DFT results

CHC adsorbed on Ru(0001) precovered with 11.8 O per nm², 1.02 nm² cell / rev-vdW-DF2 / d_min(C–Ru), adsorbate C to surface Ru 1.92 angstrom / intramolecular C–C bond length of the adsorbed species 1.33 angstrom / C-H bond length of the adsorbed species 1.09 angstrom